{"formula": "BaPd2Sn", "sg": "Pmmn", "xc": "r²SCAN+rVV10", "average volume per atom [Å³/atom]": 25.4}